Calculated properties

Calculations on the calcium mercury fluoride CaHg4F10 (I4/m, no. 87) with r²SCAN shifted to the HSE06 gap yield an absorption threshold for vertical transitions at α = 1 μm⁻¹ of 4.25 eV, a calculated onset–gap separation (E_onset − E_gap) of 0.73 eV, an absorption threshold for vertical transitions at α = 10 μm⁻¹ of 5.03 eV, an α at 589 nm (direct transitions only) of 0.00 per μm and an ideal solar cell efficiency for a 0.5 μm thick absorber with direct absorption only of 0.1 %.